Q: What does r²SCAN give for an In atom (neighbours O at 2.12, 2.25, 2.26 and 2.38 Å; nearest metal Zn at 2.96 Å; 2.42 Å from the defect) with the most spin in its sphere at an O vacancy holding one H (charge 0; as H on metal; the missing O was bonded to 2 In and 2 Zn; nearest metals In at 2.1 Å, Zn at 2.4 Å, In at 2.4 Å, Zn at 2.6 Å and Ga at 4.1 Å) in low-density amorphous InGaZnO4 (5.24 g/cm³) (remark: a learned potential made the glass; this form is never the stable one in HSE06)?
A: The s-channel spin population in the atom's projector augmented-wave sphere is 0.169 electrons, the atomic p spin population (PAW sphere) is 0.073 electrons and the nd↑ − nd↓ in the atom's PAW sphere is 0.001 electrons.